Calculated properties

With r2SCAN+rVV10, we obtain for AlCl3 adsorbed on a full inhibitor layer of butanethiol (bound by BuSH → C4H9S* + ½ H2; 6.1 per nm²) on bare Cu(111) (1.48 nm² cell) a shortest distance from the molecule's Al to an inhibitor's H of 2.07 Å, a height of the precursor's Al above the undisturbed layer's top heavy atom of 2.7 Å and a net Bader charge of the adsorbed molecule of 0.00 e.